Computed values

compound	space group	case	theory	remark	result	expt.
hexagonal YAgPb(10-10) surface	P-62m	19.6 Å thin film	LDA	-	N(E) within ~0.2 eV of EF 0.259 states/eV per atom	-
wurtzite gallium(III) phosphide(11-20) surface	-	5.7 Å thin film	WC	-	E_vac − E_CBM 4.62 eV	GaP (F-43m): electron affinity 4 eV (300 K)
Sr2TiNbO6	I4/m	(100) surface, 8.5 Å film	PBE	-	E_vac − EF 2.96 eV	-
FeCoB	Fmmm	-	PBEsol	-	mean atomic volume 8.5 Å^3/atom	-
cubic LuCu5	F-43m	V_{Cu}⁰ (16-fold site), 24-atom host supercell	PBE	-	average outward relaxation of the first-neighbor shell around the defect 0.023 Å; maximum host-atom displacement Δr_max 0.030 Å	-
trigonal InAl2P2As	P3m1	V_{As}⁰, vs. pure elements, 24 atoms/cell	PET-OMat-S (machine-learned potential)	-	energy of formation 1.59 eV	-
hexagonal NbWSe2Te2	P-6m2	-	rev-vdW-DF2	-	elastic tensor component C44 16.69 GPa; ν (Hill average) 0.223	-
Bi2ScSbS3Te3	Cm	-	HSE06	-	computed electronic band gap 0.99 eV	-
monoclinic Sn3Ge5S4Se4	Pm	two-dimensional crystal, 2L	rev-vdW-DF2	doubtful	ionization potential (IP) 4.90 eV	-
orthorhombic IrSbS	Pmn21	Se_{S}, sublattice concentration 1/8	PBE0@PBE	-	computed widest gap in the density of states around EF 1.812 eV; computed occupied-unoccupied gap 1.812 eV	-
SnGe4STe4	R3m	(11-20) surface, 6.3 Å film	PBE	-	average distance from each atom to its closest neighbor 2.654 Å; film thickness measured between the outermost atomic centers 4.230 Å; minimum atomic pair distance r_min 2.453 Å	-
orthorhombic NaLi5CdCl8	Immm	-	SevenNet-0+D3(BJ) (machine-learned potential)	-	transverse elastic wave velocity in the polycrystal 2.671 km/s; Debye temperature derived from elastic moduli 334.3 K	-
monoclinic Hf3ZrSSe7	Cm	-	PBE+D3(BJ)	-	formation energy per atom -1.38 eV per atom	-
trigonal Ge3BrI5	P3m1	V_{I}⁰ (site 2 of 5), 36-atom host supercell	r2SCAN+rVV10	-	net magnetic moment of the simulation cell (spin only) 1 Bohr magnetons; highest spin magnetic moment among all atomic sites 0.210 Bohr magnetons	-
monoclinic Sn4S7Se	Pm	two-dimensional crystal, 1L	PET-MAD-S 1.6+D3(BJ) (machine-learned potential)	-	cleaving energy 0.29 J m⁻²	-
TiCuAl2	Pmn21	(100) surface, 8.2 Å film	LDA	-	N(E) within ~0.2 eV of EF 0.707 states/eV per atom	-
orthorhombic Ga2AlAsSb2(100) surface	Imm2	8.6 Å thin film	r2SCAN	-	E_vac − E_CBM 4.14 eV	-
orthorhombic MgCdZn2O4(010) surface	Amm2	4.0 Å thin film	PET-OMat-S (machine-learned potential)	-	surface energy 2.28 J m⁻²	-
α-quartz germania(0001) surface	-	11.4 Å thin film	HSEsol	-	computed electronic band gap 5.50 eV	bulk GeO2 (hexagonal, quartz type, P3121): band gap 6.6 eV
tetragonal AgO4I(100) surface	I-42m	7.8 Å thin film	r2SCAN	-	computed minimum direct band gap 0.496 eV	-
orthorhombic W2GeSi3	Amm2	-	PBE	-	formation energy per atom -0.21 eV per atom	-
rhombohedral MgAl4(10-11) surface	R-3m	10.1 Å thin film	PBE	-	E_vac − EF 3.92 eV	-
stishovite (silicon dioxide)	-	(001) surface plane, 4.0 Å thin film	r2SCAN	-	surface energy 3.24 J m⁻²	SiO2 (phase not stated): mean surface energy 0.2577 J/m² (powder, filler surface in air, sum of dispersion and polar components, gravimetric wetting measurement)
Ga2Al5As7	P1	neutral Ga-on-Al antisite (site 3 of 3), 28-atom cell, from the pure elements	PBE	doubtful: it includes the strain energy of another functional's geometry	energy of formation 0.29 eV	-
monoclinic Ag3Cu3AlSn	Pm	V_{Sn}⁰, vs. pure elements, 32 atoms/cell	r2SCAN	doubtful	energy of formation 1.00 eV	-
trigonal InGaAlSb3	P3m1	-	PET-OMat-S (machine-learned potential)	without LO-TO splitting	highest Γ-point phonon frequency 302 cm-1	-
rhombohedral Cd2SSe(11-20) surface	R3m	6.3 Å thin film	HSE06@PBE	-	computed electronic band gap 2.45 eV	-
trigonal GeSSe	P3m1	-	r2SCAN+D3(BJ)	-	formation energy per atom -0.26 eV per atom	-
MoSSe	Pnma	neutral Mo vacancy, 24-atom cell, from the pure elements	r2SCAN+D3(BJ)	-	energy of formation 5.78 eV	-
Ga4Te2SeS	P3m1	neutral Ga vacancy (site 1 of 4), 32-atom cell	PBE+D3(BJ)	-	average outward relaxation of the first-neighbor shell around the defect -0.583 Å; maximum host-atom displacement Δr_max 1.239 Å	-
cubic AlGa3As4	Pm-3m	As_{Al}⁰, vs. pure elements, 32 atoms/cell	PBE	-	energy of formation 0.75 eV	-
orthorhombic BeNi3Al2(010) surface	Cmmm	18.0 Å thin film	PBE	-	surface energy 1.43 J m⁻²	-